Calculated properties

[PBEsol] antifluorite dilithium oxide, P = 6 GPa: lowest Γ-point phonon frequency excluding acoustic modes (imaginary reported as negative) = 504.9 cm⁻¹, isotropic average of the lattice thermal conductivity tensor at 300 K = 33.24 W/(m K), mean phonon thermal conductivity κph at 300 K, excluding phonon-isotope scattering = 34.87 W/(m K)